DFT results

Task: estimate the r2SCAN+D4 result for v_Sb^{×} (site 5 of 5) in trigonal ordered In0.875Al0.125As0.375Sb0.625 (P3m1) (48 atoms per supercell, pure elements as reference) (remark: doubtful).
Answer: formation enthalpy 2.3 eV